initially bare Si(100), with buckled dimers (p(2×2)), then modified (added HCl: 0.8 per nm²), recoil ejection of Cl from the surface, kick along the outward normal to the Cl atom, which has 1 Cl-Si bond to the surface and is outermost, 1.18 nm² cell at 0 K
functional: r2SCAN molecular dynamics
remark: this method missed its lab check on differences between elements' cohesive energies; from the kinematics of one elastic head-on hit from behind, so not a sputtering threshold
minimum He ion energy needed to transfer the threshold recoil energy: 13.6 eV
minimum Ne ion energy needed to transfer the threshold recoil energy: 5.36 eV
minimum Ar ion energy needed to transfer the threshold recoil energy: 4.97 eV
minimum Kr ion energy needed to transfer the threshold recoil energy: 5.93 eV
minimum Xe ion energy needed to transfer the threshold recoil energy: 7.40 eV
incident e⁻ energy at the onset of ejection by direct momentum transfer: 74.6 keV

initially bare TiN(100), then modified (N replaced by 2 O: 8.4 per nm²), recoil ejection of O from the surface, kick along the outward normal to the O atom, which has 2 O-Ti bonds to the surface and is outermost, 0.71 nm² cell at 0 K
functional: r2SCAN molecular dynamics
remark: not checked against measurements; from the kinematics of one elastic head-on hit from behind, so not a sputtering threshold
minimum He ion energy needed to transfer the threshold recoil energy: 16.6 eV
minimum Ne ion energy needed to transfer the threshold recoil energy: 10.8 eV
minimum Ar ion energy needed to transfer the threshold recoil energy: 13.0 eV
minimum Kr ion energy needed to transfer the threshold recoil energy: 19.8 eV
minimum Xe ion energy needed to transfer the threshold recoil energy: 27.5 eV
incident e⁻ energy at the onset of ejection by direct momentum transfer: 72.5 keV

α-cristobalite SiO2(101) with 4.9 single silanols per nm², recoil ejection of H from the surface, kick along the outward normal to the H atom, which has 1 H-O bond to the surface and is outermost, 1.63 nm² cell at 0 K
functional: r2SCAN molecular dynamics
remark: not checked against measurements; from the kinematics of one elastic head-on hit from behind, so not a sputtering threshold
minimum He ion energy needed to transfer the threshold recoil energy: 11.3 eV
minimum Ne ion energy needed to transfer the threshold recoil energy: 39.9 eV
minimum Ar ion energy needed to transfer the threshold recoil energy: 75.3 eV
minimum Kr ion energy needed to transfer the threshold recoil energy: 154 eV
minimum Xe ion energy needed to transfer the threshold recoil energy: 239 eV
incident e⁻ energy at the onset of ejection by direct momentum transfer: 3.32 keV

initially bare monoclinic HfO2(-111), then modified (O replaced by 2 Cl: 0.8 per nm²), recoil ejection of Cl from the surface, kick along the outward normal to the Cl atom, which has 2 Cl-Hf bonds to the surface and lies 0.20 Å below the highest atom, 1.31 nm² cell at 0 K
functional: r2SCAN molecular dynamics
remark: not checked against measurements; the fragment may still share charge with the slab where its flight was stopped; from the kinematics of one elastic head-on hit from behind, so not a sputtering threshold
minimum He ion energy needed to transfer the threshold recoil energy: 17.5 eV
minimum Ne ion energy needed to transfer the threshold recoil energy: 6.92 eV
minimum Ar ion energy needed to transfer the threshold recoil energy: 6.42 eV
minimum Kr ion energy needed to transfer the threshold recoil energy: 7.66 eV
minimum Xe ion energy needed to transfer the threshold recoil energy: 9.56 eV
incident e⁻ energy at the onset of ejection by direct momentum transfer: 94.6 keV